normal Ge-Ge bond near the interface between nitrided GeO2 and Ge(001), 1.1 Å into the Ge from interface 2, total charge 0, reaction: among the atoms of Ge-Ge + NH3, a step that breaks Ge-N, Ge-Ge and N-H and forms Ge-H, Ge-H, Ge-O and Ge-N
functional: hybrid DFT (HSE06)
remark: one path at one site in one model; a more direct path may be much lower; an end point may not be fully relaxed; more than one step, with one saddle converged; the path dips below its start; not checked against measurements
activation barrier in the forward direction: 1.87 eV

diamond cubic silicon (Fd-3m), substitutional gold paired with substitutional antimony (AuSi–SbSi), charge +1, spin 1/2, about Cs symmetry, nucleus: Si with 3 Si at 2.32 to 2.35 Å and 1 Au at 2.42 Å, with the most spin
functional: hybrid DFT (HSE06)
remark: the ground state is unsure; the isotropic part lacks core polarization
eigenvalue of A(²⁹Si) closest to zero: -52.2 MHz
intermediate-magnitude principal value of the ²⁹Si hyperfine tensor: -52.5 MHz
largest-magnitude principal value of the ²⁹Si hyperfine tensor: -154 MHz

TiSi2 (titanium disilicide) (Cmcm), silver in an interstitial position (Ag_i)
functional: PBEsol on r2SCAN geometries
remark: not checked against measurements
solution energy of Ag relative to bulk Ag: 4.59 eV

second transition state in the aqueous cleavage of the Si-C bond of Si(OH)3-CH2Si(OH)3 (a cluster model of SiC or SiCO) by acid hydrolysis with H3O⁺, 3 further explicit waters, etchant at 1 mol/L, dissociative path; at this point: Si-C breaks and H transfer
functional: ωB97M-V/SMD//B3LYP-D4
WBI(Si–C_leaving): 0.05
IAO charge on the central Si atom: 1.98 e
q_IAO(leaving C): -0.95 e